We ran HISS on Pt substituting for Li in NaLi2AsO4 (Pmn21) (12.5% Pt) and found that its theoretical maximum gap around the Fermi energy is 3.299 eV, its theoretical HOMO-LUMO energy gap ΔE_HL is 3.299 eV, its net spin magnetisation per cell is 1 μ_B and its largest single-site spin moment (m_max) is 0.558 μ_B.